First-principles data

## LiHSO₄ (P2₁/c)
r2SCAN+rVV10 results
formation energy from the elements: -1.67 eV/atom
experiment: formation enthalpy = -1143 kJ/mol

## LuOsB4 (Cmmm), no spin
r²SCAN results
formation energy from the elements: -0.63 eV/atom

## Gd₃O₂Cl₅ (P2₁/m)
r2SCAN+rVV10 results
formation energy from the elements: -3.10 eV/atom

## Cs₃AgTe (Cmc2₁)
GGA-PBE results
formation energy from the elements: -0.54 eV/atom

## Hf(SO₄)(SeO₃) (Pmn2₁)
r²SCAN results
formation energy from the elements: -1.92 eV/atom

## Mn₃AsBr₃ (Pm3̄m)
r2SCAN+U results
formation energy from the elements: -0.82 eV/atom

## SrCu₂P₄ (I4/mmm)
r²SCAN results
formation energy from the elements: -0.46 eV/atom

## MgCoGa (Pnma)
r²SCAN results
formation energy from the elements: -0.06 eV/atom

## NiReF6 (I4/m)
r2SCAN+U results
formation energy from the elements: -2.30 eV/atom

## Rh3TiTe6 (P-31c)
GGA-PBEsol results
formation energy from the elements: -0.51 eV/atom

## Cs₂CaNiF₆ (Fm3̄m)
r²SCAN results
formation energy from the elements: -3.16 eV/atom

## ordered Ba₀.₅Sr₀.₅I₂ (P2₁/m)
HSEsol results
formation energy from the elements: -1.96 eV/atom

## TeSe2 (Pbca), no spin
r2SCAN+rVV10 results
formation energy from the elements: 0.09 eV/atom

## NiFeO(AsO₄) (C2/c)
PBE+U results
formation energy from the elements: -1.50 eV/atom

## RbKLaTaO₅ (P4/nmm)
r²SCAN results
formation energy from the elements: -2.95 eV/atom

## LiLu₂PS₂ (P3̄m1)
r2SCAN+rVV10 results
formation energy from the elements: -2.00 eV/atom